First-principles data

Within r2SCAN, a (101) slab of Pt₄RhTa₅ (#123) (t_film = 11.1 Å) is found to have a surface formation energy of 2.87 J/m2. Within r2SCAN+SOC, TlThTe₂Br (#11) (remark: doubtful: it includes the strain energy of another functional's geometry) is found to have a heat of formation of -1.28 eV atom⁻¹. Ta replacing Sc (next to 2 C and 1 N) in Sc₄CNSe₂ (#10) (1-in-16 replacement) was studied in PET-OMat-S (machine-learned potential), where its ΔE_sub equals 1.30 eV. A sheet of C3NH5Br was studied in HSEsol, where its calculated largest energy gap near the Fermi level equals 4.977 eV and its calculated gap between the highest occupied and lowest unoccupied levels equals 4.977 eV. Within LDA, Al replacing Be in BeNaP (#187) (12.5% Al-doped) (remark: doubtful) is found to have a net spin magnetisation per cell of 0.330 μ_B and a maximum atom-resolved spin moment of 0.021 μ_B. Within r2SCAN, In replacing Si in silicon(IV) sulfide (SiS₂) (#14) (12.5% In-doped) is found to have a calculated largest energy gap near the Fermi level of 2.988 eV and a calculated gap between the highest occupied and lowest unoccupied levels of 0.041 eV. Within r2SCAN, Ag₂CuFr₃Sb₂ (#12) is found to have a heat of formation of -0.34 eV atom⁻¹. A (001) slab of Ca₄Ba₃ (#139) (t_film = 15.5 Å) was studied in r2SCAN, where its mean distance to the closest neighbouring atom equals 4.004 Å, its film thickness t from the outermost nuclear positions equals 13.32 Å and its closest atom–atom distance equals 3.879 Å. Within PBEsol+DMFT, a (110) slab of Au₂MnMg (#225) (t_film = 6.8 Å) is found to have a largest lasting magnetic moment of any d shell in the paramagnetic regime of 3.892 μ_B and a maximum instantaneous local moment of a d shell of 3.952 μ_B. Ir₆Nb₇ (#166) was studied in HSE06 (remark: doubtful: it includes the strain energy of another functional's geometry), where its heat of formation equals -0.60 eV atom⁻¹. Within r2SCAN, Cu₂MnV₆Ti₆ (#69) is found to have a heat of formation of -0.03 eV atom⁻¹. A neutral native Bi interstitial in silver bismuth tungstate (AgBiW₂O₈) (#12) (24-atom simulation cell) was studied in r2SCAN, where its maximum change in position of a host atom equals 2.732 Å.